Task: estimate the HSE result for a substitutional Pt impurity at the Ag site in AgHg2AlTe4 [I-42m, #121] (substitution level 1/4) (remark: doubtful: it includes the strain energy of another functional's geometry).
Answer: energy of substitution 1.03 eV

Task: estimate the r²SCAN result for a substitutional Ni impurity at the Rh site (8-fold site) in ScRh4Ga3 [R-3m, #166] (substitution level 1/16).
Answer: energy of substitution 1.11 eV

Q: What does optB88-vdW give for a substitutional B impurity at the O site in SrLa2AlO [P2/m, #10] (substitution level 1/6) (remark: doubtful: it includes the strain energy of another functional's geometry)?
A: The energy of substitution is 7.42 eV.

Task: estimate the HSE result for Zn substituting for Mn (next to 2 Ir and 10 Mn) in Mn5Ir [P-62m] (1 in 30) (remark: doubtful: the reference from which the result counts may be unsound).
Answer: energy of substitution -1.65 eV

Q: What does HSE give for a substitutional Ta impurity at the In site (site 2 of 3) in Pt3In2 [P63/mmc, #194] (substitution level 1/16)?
A: The energy of substitution is 0.76 eV.

Q: What does r²SCAN give for a substitutional Sr impurity at the K site in K2CuNiF6 [I4/mmm, #139] (substitution level 1/6) (remark: doubtful: the cells may be in different spin or electronic states, so their differences needn't come from the stated change)?
A: The energy of substitution is -2.45 eV.

Q: What does SevenNet-l3i5 (machine-learned potential) give for a substitutional Ru impurity at the Mn site in C38-type MnAlGe (substitution level 1/8)?
A: The energy of substitution is 0.05 eV.

Task: estimate the LDA result for a substitutional Hg impurity at the Al site in langasite-type Ca3Al3Si2NbO14 (substitution level 1/6) (remark: doubtful: it includes the strain energy of another functional's geometry).
Answer: energy of substitution 9.35 eV

Q: What does rev-vdW-DF2 give for a substitutional Sc impurity at the Pt site in Pt2Al3 [P-3m1, #164] (substitution level 1/18) (remark: doubtful: it includes the strain energy of another functional's geometry)?
A: The energy of substitution is 3.51 eV.

Task: estimate the r²SCAN result for Cl substituting for Se (site 2 of 2) in Pb2SSe [Pmmm] (1 in 6).
Answer: energy of substitution -0.12 eV

Q: What does vdW-DF-cx give for Ni substituting for V in tetragonal scheelite BiVO4 [I41/a] (1 in 4) (remark: doubtful: it includes the strain energy of another functional's geometry)?
A: The energy of substitution is 9.06 eV.

Q: What does HSE give for a substitutional Pd impurity at the Ni site (6-fold site) in Ni2AuSe3 [P-3m1, #164] (substitution level 1/12)?
A: The energy of substitution is -0.20 eV.

Task: estimate the r²SCAN result for a substitutional S impurity at the O site (4-fold site) in NaBa2Ta3O9 [P-3m1, #164] (substitution level 1/18).
Answer: energy of substitution 3.70 eV

Task: estimate the r²SCAN result for a substitutional Zn impurity at the Li site (site 2 of 2) in Li3AlGa2O6 [C2/m, #12] (substitution level 1/12).
Answer: energy of substitution 5.03 eV

Q: What does r2SCAN+SOC give for a substitutional Ca impurity at the Ba site in Ba2IrO4 [I4/mmm, #139] (substitution level 1/10) (remark: doubtful: it includes the strain energy of another functional's geometry)?
A: The energy of substitution is 0.24 eV.

Task: estimate the r2SCAN+SOC result for a substitutional Au impurity at the Ag site in Ba2AgZn3 [Fmmm, #69] (substitution level 1/4) (remark: doubtful: it includes the strain energy of another functional's geometry).
Answer: energy of substitution -1.04 eV

Task: estimate the PET-OMat-S (machine-learned potential) result for substitutional Zn (site 2 of 2) in 4H hexagonal Ag (substitution level 1/36).
Answer: energy of substitution -0.20 eV

Task: estimate the r²SCAN result for a substitutional Ag impurity at the Hg site (10-fold site) in Ba3Hg10In [C2/m, #12] (substitution level 1/20).
Answer: energy of substitution 0.42 eV

Q: What does PET-MAD-S 1.6 (machine-learned potential) give for Sn substituting for Cu in Cu [Fm-3m] (1 in 27)?
A: The energy of substitution is 0.59 eV.

Q: What does MS0 give for a substitutional Cd impurity at the Ni site in BiNiF6 [R-3, #148] (substitution level 1/4) (remark: doubtful: it includes the strain energy of another functional's geometry)?
A: The energy of substitution is 0.58 eV.

Q: What does PET-OMAD-S (machine-learned potential) give for P substituting for C (next to 3 Si and 1 W) in WSi5C6 [P2] (1 in 12)?
A: The energy of substitution is 1.06 eV.

Q: What does r2SCAN+SOC give for a substitutional Ge impurity at the Ga site (next to 1 Ga and 3 Pt) in Y3PtGa3 [P-1, #2] (substitution level 1/12) (remark: doubtful: it includes the strain energy of another functional's geometry)?
A: The energy of substitution is -0.21 eV.

Q: What does GGA-PBEsol give for a substitutional Hf impurity at the Ca site in fluorite CaF2 (substitution level 1/8)?
A: The energy of substitution is 5.69 eV.

Q: What does r²SCAN give for Cu substituting for Ni (site 1 of 4) in ScMn3Ni8 [P3m1] (1 in 24)?
A: The energy of substitution is 0.34 eV.

Q: What does HSE give for a substitutional Na impurity at the Ag site (5-fold site) in Ag6SiSO8 [I41/amd, #141] (substitution level 1/12)?
A: The energy of substitution is -2.68 eV.

Q: What does optB88-vdW give for a substitutional Bi impurity at the Se site (site 7 of 7) in Mg3Zn4Se7 [R3m, #160] (substitution level 1/21) (remark: doubtful: it includes the strain energy of another functional's geometry)?
A: The energy of substitution is 4.03 eV.

Q: What does GGA-PBEsol give for a substitutional O impurity at the N site in Zr3InN2 [P63/mmc, #194] (substitution level 1/12)?
A: The energy of substitution is -1.41 eV.

Task: estimate the r²SCAN result for a substitutional Ni impurity at the Au site in Au2Zn3 [P-3m1, #164] (substitution level 1/18).
Answer: energy of substitution 0.35 eV

Q: What does SOGGA give for a substitutional Pt impurity at the Rh site in BaRhSbO6 [P312, #149] (substitution level 1/6) (remark: doubtful: it includes the strain energy of another functional's geometry)?
A: The energy of substitution is 0.40 eV.

Q: What does r²SCAN give for Pd substituting for Ni in Ni3Ga7 [Im-3m] (1 in 12)?
A: The energy of substitution is -0.32 eV.

Q: What does WC give for a substitutional Mn impurity at the Cu site in RhCuSe4 [P2/m, #10] (substitution level 1/4) (remark: doubtful: it includes the strain energy of another functional's geometry)?
A: The energy of substitution is -0.91 eV.

Q: What does optB88-vdW give for a substitutional Cu impurity at the Cd site (site 3 of 3) in ordered Cd0.5Hg0.5Te [P3m1, #156] (substitution level 1/9) (remark: doubtful: it includes the strain energy of another functional's geometry)?
A: The energy of substitution is 1.04 eV.